{"formula": "C9H6CoN6O2", "sg": "C2/m", "xc": "r²SCAN+rVV10", "net magnetization [μB/atom]": 0.1}
{"formula": "ordered Hg0.5Cd0.5Te", "sg": "P3m1", "case": "(10-12) surface plane, terminated by a half-occupied layer of Cd over Te, from the bulk band edges", "xc": "r²SCAN+rVV10", "ionization potential [eV]": 5.5}
{"formula": "w-AlN", "case": "pair made of a substitutional Ti impurity at the Al site and a substitutional Be impurity at the Al site", "xc": "HSE", "remark": "shallow levels aren't counted", "highest charge state in which the defect is stable [e]": 1, "lowest stable net charge [e]": -2}
{"formula": "SrCa3O4", "sg": "Pm-3m", "case": "Cl on O's site, site 1b at 0.5 0.5 0.5, in the growth that favours it most", "xc": "r²SCAN with HSE06 band edges", "E_form (EF at midgap) [eV]": 0.31}
{"formula": "rutile GeO2", "sg": "P42/mnm", "case": "pair made of a substitutional Ga impurity at the Ge site and a substitutional Al impurity at the Ge site", "xc": "HSE", "remark": "shallow levels aren't counted", "lowest stable net charge [e]": -2}
{"formula": "Y5Sn3", "sg": "P63/mcm", "case": "dilute Ta solute", "xc": "r²SCAN", "remark": "it replaces Y; with a chemical potential of -0.72 eV for the replaced atom", "solution enthalpy referenced to the pure solute element [eV]": 1.56}
{"formula": "Ni2P", "sg": "P-62m", "case": "(0001) surface plane, terminated by Ni3P over Ni3P2", "xc": "r²SCAN", "work function φ [eV]": 4.7}
{"formula": "Mg(NH3)(H5BN)2", "sg": "P21/c", "case": "(100) surface, ending in half a plane of H over N", "xc": "r²SCAN+rVV10", "mean in-plane tensile surface stress [N/m]": -0.1}
{"formula": "Bi2MgO4", "sg": "C2/m", "case": "Mg on Bi's site", "xc": "HSE", "remark": "further charges may be stable", "transition level ε(+/-) measured from the VBM [eV]": 0.54, "transition level ε(+/-) measured down from the CBM [eV]": 2.69}
{"formula": "stillwellite-type BaBPO5", "case": "(11-20) surface plane, terminated by 2 O over 2 O, Ba2P2, 2 O, B, O, 2 O and 2 O, from the bulk band edges", "xc": "HSE", "EA [eV]": 0.5}
{"formula": "SrLaCrO4", "sg": "I4mm", "case": "(100) surface plane, terminated by SrLaCrO4 over SrLaCrO4, from the bulk band edges", "xc": "HSE", "ionization potential [eV]": 4.3}
{"formula": "MgMnIn4Se8", "sg": "R3m", "case": "(10-11) surface plane, terminated by a half-occupied layer of In over Mg and, on the other side, terminated by a half-occupied layer of In over In and 4 Se", "xc": "r²SCAN+rVV10", "mean specific surface energy [J m-2]": 0.64, "azimuthally averaged mean surface stress (tensile > 0) [N/m]": 0.6}